Computed values

At the r²SCAN level, PdNiSn (P4/nmm) shows a (ρλ)_c of 30.27 10⁻¹⁶ Ω m².
At the r²SCAN level, BaB₂HfO₆ (R-3) (+1% uniaxial deformation along [11-20]) shows a calculated minimum direct band gap of 5.327 eV.
At the HSE06 level, Ga4B2N4AsP (Cm) shows a calculated band gap of 1.8 eV.
At the SCAN0 level, Bi₄S₄I₃Cl (Cm) (lattice parameters set to Bi₄Se₄I₃Cl values) shows a calculated band gap of 2.9 eV.
According to r²SCAN, KAgZnSeS (P-1) (on the lattice of KAgCdSeS) (remark: without LO-TO splitting) has a highest optical phonon frequency at Γ of 339 cm^-1.
At the r²SCAN level, Cd₂Hg₂ZnSe₅ (Cm) shows a harmonic mean of the directional hole effective masses of 0.118 m0.
At the PBEsol+D3(BJ) level, PbZn₄Se₅ (Imm2) shows a calculated band gap of 1.2 eV.
At the PBEsol level, SrCuLaSe₃ (P2₁/m) (remark: doubtful) shows an εs of 15.
At the r²SCAN level, HfGeSe₄ (I4₁/a) (uniaxial ε_[100] = +2.4%, ε⊥ = 0) (remark: without LO-TO splitting) shows a highest optical phonon frequency at Γ of 239 cm^-1.
According to DD-r2SCANH, selenium dioxide (P4₁2₁2) has a calculated band gap of 4.4 eV.
In experiments on unstrained HgSe (F-43m), the band gap is 0.0 eV (zero-gap material). At the PBEsol+D3 level, zinc-blende HgSe (F-43m) (+2% biaxial strain in the (110) plane) shows a calculated band gap of 0.0 eV.
According to SCAN, InYO₂ (P6₃/mmc) (lattice parameters set to InBiO₂ values) has a calculated band gap of 0.0 eV.
According to rVV10, Sb₂O₂Se (P2₁/m) has a formation energy per atom of -0.9 eV atom⁻¹.
According to optB88-vdW, TiNbV₂N₄ (P3m1) has a mean atomic volume of 11 Å³ per atom.
At the PBEsol level, Ga2Al2PSbAs2 (Fmm2) shows a formation energy per atom of -0.3 eV atom⁻¹.
According to MS1, ZrMoSi₄C₆ (Pmm2) has a DOS near EF (about ±0.4 eV) of 0.186 states/eV per atom.